| formula | space group | system | method | formation energy E_f [eV] |
|---|---|---|---|---|
| monoclinic Sn₅STe₄ | C2/m | neutral tin vacancy (V_Sn) (site 2 of 3), 30-atom cell, from the pure elements | GGA-PBEsol | 0.78 |